Computed values

Calculations on a substitutional silver impurity at the copper site in CuPt2S4 (P2/m, #10) (x_Ag = 16.7%) with DFT-HSE06 yield a theoretical largest E_g near the Fermi energy of 0.953 eV and a theoretical E_LUMO − E_HOMO of 0.953 eV. Calculations on Mg2SeTe (P4/mmm) with DFT-HSE06 yield a theoretical largest E_g near the Fermi energy of 1.407 eV and a theoretical E_LUMO − E_HOMO of 1.407 eV.